| formula | symmetry | system | method | remark | work function [eV] |
|---|---|---|---|---|---|
| tetragonal GaCuSrSi2(1 0 0) surface | I-4m2 | d_slab = 4.3 Å | PBEsol | - | 3.61 |
| tetragonal SnLaO(1 0 0) surface | P4/nmm | d_slab = 6.1 Å | HSE06 | - | 2.66 |
| Cu5Ta | - | (101) surface slab, ~10 Å slab cut parallel to {301} of the tetragonal parent structure, with Rh occupying the outermost Cu sites | r2SCAN | - | 4.73 |
| LaSc5Rh4 | P4/mmm | (110) surface, 9.1 Å film | HSE06 | - | 3.65 |
| Hf2As | P-62m | (10-10) surface, 18.7 Å film | r2SCAN+SOC | - | 3.97 |
| Li2IrSi3 | P63/mmc | (10-10) surface, 12.9 Å film | HSE12 | - | 3.69 |
| Mo2Y2Ge2C | - | (100) surface slab, ~9 Å thick, indexed on the ordered crystal's axes, outermost Mo replaced by Cr | LDA | - | 3.82 |
| tetragonal LaBa8(1 0 0) surface | I4/mmm | d_slab = 19.0 Å | PBEsol | - | 2.44 |
| monoclinic TaWAs3(1 0 0) surface | C2/m | d_slab = 11.0 Å | r2SCAN | - | 4.95 |
| monoclinic BiOsSe(0 0 1) surface | P2_1/c | d_slab = 12.0 Å | HISS | doubtful: the run may have ended in a false, metastable or unconverged electronic or spin state | 4.78 |
| Ti4AlSb | - | (110) film, about 10 Å thick (on the ordered crystal's own axes) | HISS | - | 2.84 |
| orthorhombic Sn3Au3K(0 1 0) surface | Pmmn | d_slab = 11.5 Å | HSE06 | - | 4.04 |
| hexagonal BiSnTi4N2(11-20) surface | P-6m2 | d_slab = 8.0 Å | LDA | - | 4.04 |
| MnGa2S4 | R3m | sheet, 1 layer | LDA | doubtful | 5.75 |
| YNi2Ge | - | (10-10) film, about 10 Å thick (on the ordered crystal's own axes), with Pt for the outermost Ni | HSE06 | - | 3.63 |
| tetragonal RhScLaSi2(1 0 0) surface | I-4m2 | d_slab = 6.2 Å | r2SCAN+SOC | - | 3.62 |